amorphous Si3N4 with 4.3 NH2 and 4.3 NH per nm², reaction [C4H10O3Si]H* + HfCl4 → [C4H10O3Si]HfCl3* + HCl at a full inhibitor layer of butyltrihydroxysilane (bound by Si(nBu)(OH)3 + NH2* → SiC4H11O3* + NH3; 3.4 per nm²), 1.16 nm² cell, gas at 10 Pa
functional: transition-state theory on rev-vdW-DF2//r2SCAN+rVV10
remark: not checked against measurements; from a constrained structure, not a true saddle; its edge-sharing tetrahedra may be unusually reactive; one patch of a glass that a learned potential made; the slab has a lower form; the top may be a constrained point on the way into the layer; with estimated vibrations
Arrhenius activation energy of the reaction from the adsorbed state at 250 °C: 0.44 eV
common logarithm of the forward reaction rate coefficient (per second, from the adsorbed state) at 250 °C: 10.1
lg of the reactive collision probability at the surface at 250 °C: -2.9